{"compound": "O-doped Rh Σ27(115) grain boundary (interstitial site 1)", "method": "DFT-r2SCAN", "segregation energy normalised per defect [eV]": -1.69, "GB energy [J m⁻²]": -0.0300, "excess free volume [Å]": 0.554}
{"compound": "As migration along Si²⁺–O–Ge (Ge substituting for Si⁴⁺) at the Si(001)/SiO2 interface (model A, across 6, ∠Si–O–Si = 136°)", "method": "DFT-HSE06", "ΔE_f referenced to the same atom in the Si crystal [eV]": 3.38}
{"compound": "O hopping along Si²⁺-O-Si⁴⁺ at a Si(001)/SiO2 interface, model B (across 16: Si-O-Si 145°)", "method": "r2SCAN (VASP, relaxed, arrangements: 3)", "E_final − E_initial for the jump [eV]": 0.000}
{"compound": "P substituting for Si in atomic layer 2 (site 4, coordinated by 1 Ni, 2 Ge and 2 Si) in sample 4 of an amorphous Ni0.50(Si,Ge)0.50 contact on Si0.5Ge0.5", "method": "DFT-r2SCAN", "ΔV on dopant incorporation [Å³]": 0.0112, "energy remaining after the dopant is removed [eV]": 0.00028, "absolute residual volume change after dopant removal [Å³]": 0.035}
{"compound": "(21-30) ruthenium grain boundary containing an interstitial carbon impurity in cavity 2", "method": "DFT-r2SCAN", "segregation energy normalised per defect [eV]": -1.42, "GB energy [J m⁻²]": 1.12, "excess free volume [Å]": 0.437, "specific resistance AR [fΩ m²]": 0.699}
{"compound": "Al migrating at the Si(110)–SiO2 boundary (path Si⁰→Si³⁺→O, model A, entry #34, r(Si–Si) = 2.42 Å, θ(Si–O–Si) = 143°)", "method": "DFT-HSE06", "hopping barrier [eV]": 1.77}
{"compound": "clean Σ9(221) boundary in copper", "method": "r2SCAN (CP2K, on a learned potential's structure, mesh ang: 27, transmission mesh ang: 130)", "specific resistance AR [fΩ m²]": 0.246}
{"compound": "Σ17(530) grain boundary in Mo (structure 2) with vacancies at both the loose site and the tight site", "method": "r2SCAN (our DFT code, on a learned potential's structure, mesh ang: 45)", "segregation energy normalised per defect [eV]": -3.20, "GB energy [J m⁻²]": 2.088}
{"compound": "substitutional As on Si site 4 of plane 4, with 4 Si nearest neighbors, in sample 14 of an amorphous Ti0.50Si0.50 contact to Si", "method": "a tunnelling model on HSE06+SOC", "log₁₀ of the contact resistance-area product in Ω·cm²": -9.45}
{"compound": "a Σ17(410) grain boundary in Cu with S for its tight atom", "method": "r2SCAN (our DFT code, on a learned potential's structure, mesh ang: 28, transmission mesh ang: 130)", "specific resistance AR [fΩ m²]": 0.642}
{"compound": "Ga-on-Ge defect in atomic layer 4 (site 7, next to 3 Ge and 1 Si atoms) of the Si0.5Ge0.5/amorphous Ti0.50(Si,Ge)0.50 junction, wide sample 7", "method": "HSE06+SOC", "segregation energy relative to the bulk [eV]": -0.36, "ΔSBH for electrons [eV]": 0.362}
{"compound": "Sb for Si in plane 1 (site 1, with 3 Ti and 3 Si as neighbours) at a contact of amorphous Ti0.50Si0.50 on Si, sample 11", "method": "DFT-r2SCAN", "ΔV on dopant incorporation [Å³]": 6.04, "energy remaining after the dopant is removed [eV]": 0.00043, "absolute residual volume change after dopant removal [Å³]": 0.038}
{"compound": "oxygen on a monolayer of Al on W(110) at -3.2% strain", "method": "HSE06 (VASP, free layers: 2, layers: 4, spin orbit: False)", "E_ads(O) from 1/2 to 1 ML [eV]": -4.59}
{"compound": "Sb substituting for Si in atomic plane 3 of the interface between amorphous Ti0.50(Si,Ge)0.50 and Si0.5Ge0.5 (site 1, coordinated by 3 Ge and 1 Si, sample 7)", "method": "DFT-r2SCAN", "ΔV on dopant incorporation [Å³]": 8.99, "energy remaining after the dopant is removed [eV]": 0.00049, "absolute residual volume change after dopant removal [Å³]": 0.052}
{"compound": "Mo Σ9(114) GB (structure 2) + S_i (site 2)", "method": "r2SCAN (our DFT code, on a learned potential's structure, lead ang: 27, mesh ang: 28, transmission mesh ang: 130)", "specific resistance AR [fΩ m²]": 1.248}
{"compound": "Si migration along the O-Si⁴⁺-O path at the Si(001)/SiO2 interface under -3.0% strain (model B, around site 1, Si-O-Si angles 123° and 150°)", "method": "HSE06 (VASP, on relaxed structures, force limit: 0.015)", "E_final − E_initial for the jump [eV]": -0.840}
{"compound": "fluorine in the -1 charge state moving along the Si(III)-O-Si(IV) bridge (no. 22, bridging angle 141°) at the interface between (111)-oriented silicon and SiO2 (model A, strained by -2.4%)", "method": "HSE06 (VASP, on relaxed structures, repeats: 2x1x1)", "energy of formation relative to the atom in the silicon crystal and an identically charged host [eV]": -2.27}
{"compound": "chemisorbed O on 1 ML Y/Lu(0001) strained by +2%", "method": "the mean of r2SCAN and BEEF-vdW", "adsorption energy ΔE_O at θ = 1/4 ML [eV]": -6.19, "energy change on swapping the surface and subsurface layers under oxygen [eV/atom]": -0.017}
{"compound": "(10-14) ruthenium grain boundary decorated with oxygen in interstice 1 and nitrogen in interstice 3", "method": "LDA (CP2K, on a learned potential's structure)", "specific resistance AR [fΩ m²]": 0.724}
{"compound": "Σ11(113) copper grain boundary containing an interstitial carbon impurity at site 2", "method": "DFT-r2SCAN", "excess free volume [Å]": 0.701, "specific resistance AR [fΩ m²]": 0.824}
{"compound": "reaction in which Al(CH3) inserts into the bond between H3CH2Si and NH2", "method": "CCSD(T) at the basis limit", "barrier to insertion [kJ mol⁻¹]": 38.86, "net energy change from reactants to products [kJ mol⁻¹]": -151.04}
{"compound": "adsorbed oxygen on a single-layer Co skin on Ru(0001)", "method": "r2SCAN (VASP, four layers)", "adsorption energy ΔE_O at θ = 1/4 ML [eV]": -3.21, "wavenumber of the perpendicular mode of adsorbed O at 1/4 ML [1/cm]": 459}
{"compound": "Σ11(332) grain boundary in Rh (second structure) with S at interstitial site 1 in a 4-fold supercell", "method": "PET-MAD (a learned potential)", "segregation energy normalised per defect [eV]": -2.46, "excess free volume [Å]": 0.311}
{"compound": "substitutional P on Si site 2 of plane 4, with 4 Si nearest neighbors, in sample 1 of an amorphous Co0.50Si0.50 contact to Si", "method": "r2SCAN (VASP, relaxed, k points: 4)", "segregation energy relative to the bulk [eV]": -0.62, "ΔSBH for electrons [eV]": -0.530, "ΔV on dopant incorporation [Å³]": -1.98}